First-principles data

[rVV10] TlGaO₂Cl₂ (C2/c): G_VRH = 18.77 GPa, Young's modulus (Voigt–Reuss–Hill average) = 47.98 GPa, max. Γ phonon freq. (computed cell) = 635.7 1/cm, enthalpy of mixing ΔH_mix from the Pmmn end members TlOCl and GaOCl = 14.23 meV per atom, isotropic Poisson ratio (VRH) = 0.279
[PET-MAD-S 1.6 (machine-learned potential)] Zr₂V₂CN₃ (Pm): G_VRH = 137.1 GPa, Young's modulus (Voigt–Reuss–Hill average) = 339.7 GPa, isotropic Poisson ratio (VRH) = 0.239, longitudinal acoustic velocity (polycrystalline average) = 7.763 km/s, vt (polycrystal) = 4.548 km/s, Debye temperature ΘD from the average sound velocity = 683.6 K
[SevenNet-0 (machine-learned potential)] CsLiMnTe₂ (I4̄m2) (remark: not the ground state): G_VRH = 6.93 GPa, Young's modulus (Voigt–Reuss–Hill average) = 18.47 GPa, elastic constant C11 = 34.36 GPa, elastic constant C12 = 13.17 GPa, elastic constant C13 = 13.88 GPa, elastic constant C33 = 20.54 GPa
[PET-OMAD-S (machine-learned potential)] scheelite-type CaMoO₄ (I4₁/a): G_VRH = 35.21 GPa, Young's modulus (Voigt–Reuss–Hill average) = 92.27 GPa, elastic constant C11 = 140.8 GPa, elastic constant C12 = 66.29 GPa, elastic constant C13 = 49.07 GPa, elastic constant C33 = 124.1 GPa [experiment: shear modulus = 40 GPa (tetragonal, single crystal, 298 K, Hill average of single-crystal constants, adiabatic, ultrasonic pulse), Young's modulus = 103 GPa, C11 = 144 GPa (powellite, single crystal, 298 K), C12 = 66.4 GPa (single crystal), C13 = 44.8 GPa (single crystal, 293 K), C33 = 127 GPa (powellite, single crystal, 298 K)]
[PET-OMat-S (machine-learned potential)] SrCaCuGa (Amm2): G_VRH = 12.82 GPa, Young's modulus (Voigt–Reuss–Hill average) = 33.74 GPa, isotropic Poisson ratio (VRH) = 0.316, longitudinal acoustic velocity (polycrystalline average) = 3.507 km/s, vt (polycrystal) = 1.819 km/s, Debye temperature ΘD from the average sound velocity = 199.7 K
[SevenNet-0 (machine-learned potential)] Al₂Ga₂PAsSb₂ (Amm2): G_VRH = 20.32 GPa, Young's modulus (Voigt–Reuss–Hill average) = 54.22 GPa, max. Γ phonon freq. (computed cell) = 352.1 1/cm, enthalpy of mixing ΔH_mix from the Amm2 end members Ga₄PAsSb₂ and Al₄PAsSb₂ = -7.461 meV per atom, isotropic Poisson ratio (VRH) = 0.334, calculated Vickers hardness (empirical relation) = 3.069 GPa
[r2SCAN] GdGa3O6 (C2/m): G_VRH = 62.53 GPa, Young's modulus (Voigt–Reuss–Hill average) = 162.7 GPa, max. Γ phonon freq. (computed cell) = 775.7 1/cm, largest local spin magnetic moment μ_spin = 6.911 μB, isotropic Poisson ratio (VRH) = 0.301, longitudinal acoustic velocity (polycrystalline average) = 5.986 km/s
[PBEsol] BaMgTl₂Cl₆ (R3̄): G_VRH = 7.42 GPa, Young's modulus (Voigt–Reuss–Hill average) = 20.01 GPa, elastic constant C11 = 40.04 GPa, elastic constant C12 = 23.65 GPa, elastic constant C13 = 15.65 GPa
[PET-OMat-S (machine-learned potential)] AuSn₂Sb (R3̄m): G_VRH = 25.82 GPa, Young's modulus (Voigt–Reuss–Hill average) = 67.08 GPa, elastic constant C11 = 91.01 GPa, elastic constant C12 = 38.91 GPa, elastic constant C13 = 40.69 GPa, elastic constant C33 = 78.49 GPa
[PBEsol] Ca₂Ag₂SeTeF₂ (P4mm): G_VRH = 28.47 GPa, Young's modulus (Voigt–Reuss–Hill average) = 74.34 GPa, elastic constant C11 = 109.9 GPa, elastic constant C12 = 44.75 GPa, elastic constant C13 = 47.17 GPa
[SevenNet-l3i5 (machine-learned potential)] Hf3NbCN3 (Pm-3m): G_VRH = 126.8 GPa, Young's modulus (Voigt–Reuss–Hill average) = 328.9 GPa, elastic constant C11 = 516.2 GPa, elastic constant C12 = 148.2 GPa, elastic constant C44 = 98.37 GPa, isotropic Poisson ratio (VRH) = 0.298
[PET-OMAD-S (machine-learned potential)] Mg3RhCu2 (P4/mmm): G_VRH = 40.87 GPa, Young's modulus (Voigt–Reuss–Hill average) = 105.3 GPa, elastic constant C11 = 116.6 GPa, elastic constant C12 = 70.56 GPa, elastic constant C13 = 69.50 GPa, elastic constant C33 = 98.58 GPa
[PET-MAD-S 1.6 (machine-learned potential)] Sn₂Y₂Cu₂As₃P (Cm): G_VRH = 32.39 GPa, Young's modulus (Voigt–Reuss–Hill average) = 83.96 GPa, isotropic Poisson ratio (VRH) = 0.296, longitudinal acoustic velocity (polycrystalline average) = 4.387 km/s, vt (polycrystal) = 2.362 km/s, Debye temperature ΘD from the average sound velocity = 276.8 K
[EAM (force field)] CoPt₂Cu₃ (Cmcm): G_VRH = 52.32 GPa, Young's modulus (Voigt–Reuss–Hill average) = 143.2 GPa, max. Γ phonon freq. (computed cell) = 259.7 1/cm, enthalpy of mixing ΔH_mix from the P63/mmc end members CoCu and PtCu = -45.89 meV per atom, isotropic Poisson ratio (VRH) = 0.368, longitudinal acoustic velocity (polycrystalline average) = 4.152 km/s
[PET-OMat-S (machine-learned potential)] TiNi₅ (Cmmm): G_VRH = 82.31 GPa, Young's modulus (Voigt–Reuss–Hill average) = 216.2 GPa, isotropic Poisson ratio (VRH) = 0.313, longitudinal acoustic velocity (polycrystalline average) = 6.037 km/s, vt (polycrystal) = 3.149 km/s, Debye temperature ΘD from the average sound velocity = 466.3 K
[PET-MAD-S 1.6 (machine-learned potential)] Fr₂AsOF₅ (I4mm): G_VRH = 7.35 GPa, Young's modulus (Voigt–Reuss–Hill average) = 19.91 GPa, elastic constant C11 = 46.27 GPa, elastic constant C12 = 10.26 GPa, elastic constant C13 = 15.54 GPa, elastic constant C33 = 32.37 GPa
[MACE-MPA-0 (machine-learned potential)] Sr₂LaTaO₆ (C2/m): G_VRH = 45.75 GPa, Young's modulus (Voigt–Reuss–Hill average) = 121.9 GPa, isotropic Poisson ratio (VRH) = 0.333, longitudinal acoustic velocity (polycrystalline average) = 5.376 km/s, vt (polycrystal) = 2.693 km/s, Debye temperature ΘD from the average sound velocity = 360.2 K
[PET-OMat-S (machine-learned potential)] NbMoSi₂ (P3m1): G_VRH = 43.38 GPa, Young's modulus (Voigt–Reuss–Hill average) = 119.9 GPa, elastic constant C11 = 165.3 GPa, elastic constant C12 = 152.7 GPa, elastic constant C13 = 168.8 GPa, elastic constant C33 = 302.3 GPa
[MACE-MPA-0 (machine-learned potential)] ScSnIO₆ (P312): G_VRH = 29.60 GPa, Young's modulus (Voigt–Reuss–Hill average) = 78.72 GPa, elastic constant C11 = 162.7 GPa, elastic constant C12 = 97.78 GPa, elastic constant C13 = 44.74 GPa, elastic constant C33 = 76.28 GPa
[PET-MAD-S 1.6+D3(BJ) (machine-learned potential)] Si3GeTe4I4 (P1): G_VRH = 10.11 GPa, Young's modulus (Voigt–Reuss–Hill average) = 25.01 GPa, max. Γ phonon freq. (computed cell) = 474.2 1/cm, enthalpy of mixing ΔH_mix from the C2/m end members SiTeI and GeTeI = 0.541 meV per atom, isotropic Poisson ratio (VRH) = 0.237
[r2SCAN] SnCdHgZnS4 (Pm): G_VRH = 7.01 GPa, Young's modulus (Voigt–Reuss–Hill average) = 18.90 GPa, isotropic Poisson ratio (VRH) = 0.349, longitudinal acoustic velocity (polycrystalline average) = 2.483 km/s, vt (polycrystal) = 1.197 km/s
[GFN1-xTB (tight binding)] GaAl3BAs5 (R3m): G_VRH = 29.37 GPa, Young's modulus (Voigt–Reuss–Hill average) = 78.13 GPa, elastic constant C11 = 118.5 GPa, elastic constant C12 = 59.99 GPa, elastic constant C13 = 46.52 GPa, elastic constant C33 = 148.2 GPa
[SevenNet-0 (machine-learned potential)] Mg₂La₂Ag₃AuIn₂ (C2): G_VRH = 13.22 GPa, Young's modulus (Voigt–Reuss–Hill average) = 36.82 GPa, isotropic Poisson ratio (VRH) = 0.393, longitudinal acoustic velocity (polycrystalline average) = 3.182 km/s, vt (polycrystal) = 1.337 km/s, Debye temperature ΘD from the average sound velocity = 155.7 K
[PBEsol] Rb₂MgZn₂Se₄ (C2/m): G_VRH = 17.40 GPa, Young's modulus (Voigt–Reuss–Hill average) = 43.84 GPa, isotropic Poisson ratio (VRH) = 0.260, longitudinal acoustic velocity (polycrystalline average) = 3.413 km/s, vt (polycrystal) = 1.943 km/s, Debye temperature ΘD from the average sound velocity = 217.9 K
[PET-MAD-S 1.6+D3(BJ) (machine-learned potential)] LiHfIrSi (F4̄3m): G_VRH = 73.32 GPa, Young's modulus (Voigt–Reuss–Hill average) = 191.4 GPa, elastic constant C11 = 225.4 GPa, elastic constant C12 = 133.4 GPa, elastic constant C44 = 100.3 GPa, isotropic Poisson ratio (VRH) = 0.306
[PET-OMat-S (machine-learned potential)] Mg₂Hg₂ZnS₅ (Cm): G_VRH = 19.83 GPa, Young's modulus (Voigt–Reuss–Hill average) = 53.10 GPa, isotropic Poisson ratio (VRH) = 0.339, longitudinal acoustic velocity (polycrystalline average) = 4.161 km/s, vt (polycrystal) = 2.055 km/s, Debye temperature ΘD from the average sound velocity = 238.5 K
[PET-OMAD-S (machine-learned potential)] TaNbCu₃Ag₃ (P4mm): G_VRH = 43.06 GPa, Young's modulus (Voigt–Reuss–Hill average) = 118.2 GPa, elastic constant C11 = 224.4 GPa, elastic constant C12 = 95.36 GPa, elastic constant C13 = 146.1 GPa, elastic constant C33 = 165.4 GPa
[PET-OMat-S (machine-learned potential)] InAl₄Sb₅ (Imm2): G_VRH = 25.32 GPa, Young's modulus (Voigt–Reuss–Hill average) = 63.99 GPa, isotropic Poisson ratio (VRH) = 0.264, calculated Vickers hardness (empirical relation) = 3.823 GPa, longitudinal acoustic velocity (polycrystalline average) = 4.234 km/s, vt (polycrystal) = 2.398 km/s
[MACE-MPA-0 (machine-learned potential)] ScZrAuZn (P4mm): G_VRH = 36.60 GPa, Young's modulus (Voigt–Reuss–Hill average) = 96.78 GPa, elastic constant C11 = 115.6 GPa, elastic constant C12 = 72.88 GPa, elastic constant C13 = 81.04 GPa, elastic constant C33 = 115.9 GPa
[PET-MAD-S 1.6 (machine-learned potential)] CuAgGa₄As₂S₄ (C222): G_VRH = 29.96 GPa, Young's modulus (Voigt–Reuss–Hill average) = 78.24 GPa, max. Γ phonon freq. (computed cell) = 329.6 1/cm, enthalpy of mixing ΔH_mix from the I4̄m2 end members CuGa₂AsS₂ and AgGa₂AsS₂ = 6.141 meV per atom, isotropic Poisson ratio (VRH) = 0.306, longitudinal acoustic velocity (polycrystalline average) = 4.735 km/s
[PBEsol] KInSi₂O₆ (C2/c): G_VRH = 56.23 GPa, Young's modulus (Voigt–Reuss–Hill average) = 143.6 GPa, max. Γ phonon freq. (computed cell) = 1003 1/cm, isotropic Poisson ratio (VRH) = 0.277, longitudinal acoustic velocity (polycrystalline average) = 6.656 km/s, vt (polycrystal) = 3.698 km/s
[EAM (force field)] Co₂PdPt₅ (I4/mmm): G_VRH = 79.14 GPa, Young's modulus (Voigt–Reuss–Hill average) = 216.9 GPa, max. Γ phonon freq. (computed cell) = 229.1 1/cm, isotropic Poisson ratio (VRH) = 0.370, longitudinal acoustic velocity (polycrystalline average) = 4.636 km/s, vt (polycrystal) = 2.103 km/s